Simulation summary

Within r2SCAN+rVV10//rev-vdW-DF2, the dissociation step O$_{2}$(a) → 2 O(a) over Ir(111) with a Cp ligand density of 1.9 nm⁻² (surface cell area 1.61 nm²) (remark: the same calculation in rev-vdW-DF2 missed its lab check on clean surfaces' barriers; the layer has a lower arrangement that the search missed; the clean surface's cell may differ in width) is found to have a ΔΔE_TS (covered − clean, each vs. gas phase) of -0.17 eV.

the reaction CCO* → C2* + O* on Mo(321) precovered with 18.9 O per nm² (1.11 nm² cell) was studied in optB88-vdW//rev-vdW-DF2 (remark: the same calculation in rev-vdW-DF2 missed its lab check on clean surfaces' barriers; the layer has a lower arrangement that the search missed; the barrier may be too high, as the path starts above the reactants' lowest state; the surface itself rearranges; counts from the reactant's rearranged layer; the top may be too high, as its layer is in a higher form than the reactant's; may include a further rebuilding of the surface), where its ΔΔE_TS (covered − clean, each vs. gas phase) equals 6.48 eV.

the reaction HCOOH* + F* → HCOO* + HF* on Ru(0001) precovered with 11.8 F per nm² (1.02 nm² cell) was studied in RPBE//rev-vdW-DF2 (remark: only an estimate, as no saddle converged; it binds differently on the clean surface), where its ΔΔE_TS (covered − clean, each vs. gas phase) equals 2.11 eV.

the reaction Rh(C2H4)2(acac)* → Rh(CH3C(O)CHC(CH2)O)(C2H4)2* + H* on Rh(211) precovered with 5.6 CH3 per nm² (1.78 nm² cell, acac: acetylacetonate) was studied in r2SCAN+rVV10//rev-vdW-DF2 (remark: the same calculation in rev-vdW-DF2 missed its lab check on clean surfaces' barriers; the slab's lower magnetic state isn't used; it binds differently on the clean surface), where its ΔΔE_TS (covered − clean, each vs. gas phase) equals 2.08 eV.